1. HfSn3S8 (space group R-3m), P substituting for S (next to 3 Sn), 1 in 32: DFT-PBE theoretical largest energy gap near the Fermi level 0.343 eV, theoretical E_LUMO − E_HOMO 0.343 eV
2. GaBAs₂ (space group R3m, rhombohedral), neutral arsenic-on-boron antisite defect, 28-atom supercell: DFT (LDA) theoretical largest energy gap near the Fermi level 0.473 eV, theoretical E_LUMO − E_HOMO 0.473 eV